DFT results

α-In2Se3-like monolayer In2S3, at -2% biaxial strain, in a form with sixfold metals and the middle anion off-centre, on the polar form's lattice by r2SCAN meta-GGA (remark: not checked against measurements) => relative energy (polar phase set to zero) -38.06 meV per 5-atom cell
an α-In2Se3-type monolayer of Al2SeTe2 (Se-Al-Te-Al-Te from the bottom), the polar form is the one with its fourfold metal below, in a form with sixfold metals and the middle anion centred (AbCaB), on the polar form's lattice by HSE06 on r2SCAN+rVV10 geometries (remark: not checked against measurements) => relative energy (polar phase set to zero) 284.39 meV per 5-atom cell
1L GaInS3 (α-In2Se3 prototype, bottom→top S-Ga-S-In-S), centred-middle-anion AbCaB stacking, both metals sixfold, relaxed cell, referenced to the polar form with its fourfold metal below by DFT-LDA (remark: not checked against measurements) => relative energy (polar phase set to zero) 342.74 meV per 5-atom cell
α-In2Se3-type monolayer of Ga2Se2Te (Se-Ga-Se-Ga-Te from the bottom), relative to polar (tetrahedral site at bottom), AbCaB stacking with both metal sites octahedral and the middle anion centred, polar lattice by r2SCAN+rVV10 (remark: not checked against measurements; the gap closes away from the polar form, so it's sensitive to the k-mesh) => relative energy (polar phase set to zero) 528.02 meV per 5-atom cell